Computed values

reaction of water with GeH(GeH3)2-H (a cluster model for germanium) that breaks the Ge-H bond in aqueous solution, no further explicit waters, etchant at 1 mol/L, direct path with no adduct by ωB97M-V/C-PCM//B3LYP-D4 (remark: this method missed its lab check; the change with temperature is unreliable; ωB97M-V's barriers for Ge and SiGe are far above those from measured etch rates) -> log10 of the Eyring rate constant per bond (s⁻¹) in pure water at 80 °C -19.3, log10 of the Eyring rate constant per bond (s⁻¹) in pure water at 160 °C -14.2
the aqueous cleavage of the Si-F bond of SiH2(SiH3)-F (a cluster model of silicon after a halogen's etch) by acid hydrolysis with H3O⁺, 3 further explicit waters, etchant at 1 mol/L, associative path by PBE0-D3(BJ)/SMD//B3LYP-D4 (remark: this method missed its lab check; the change with temperature is unreliable; probably too high, as the hydronium must stay beside the bond) -> log10 of the Eyring rate constant per bond (s⁻¹) at 80 °C and 1 M etchant 1.0, log10 of the Eyring rate constant per bond (s⁻¹) at 160 °C and 1 M etchant 1.7
aqueous cleavage of the Sn-O bond of Sn(OH)3-OIn(OH)2(H2O) (a cluster model of an oxide of In, Ga, Zn or Sn, such as IGZO or ITO) by HF, 3 further explicit waters, etchant at 1 mol/L, a path on which the metal first binds the new group by r2SCAN-D4/SMD//B3LYP-D4 (remark: this method missed its lab check; the change with temperature is unreliable; the metal has fewer neighbors than in many solids, so may react far more easily than its film; the metal may hold too few waters; ωB97M-V's barriers on metals are below measured ones; forms with a further bridge, which can be much lower, were left out) -> log10 of the Eyring rate constant per bond (s⁻¹) at 80 °C and 1 M etchant 4.9
aqueous Si(OH)3-C(SiH3)3 + F⁻ reaction (Si-C cleavage, SiC or SiCO cluster model), 3 further explicit waters, etchant at 1 mol/L, associative path by PBE0-D3(BJ)/SMD//B3LYP-D4 (remark: this method missed its lab check; the change with temperature is unreliable) -> log10 of the Eyring rate constant per bond (s⁻¹) at 80 °C and 1 M etchant -0.2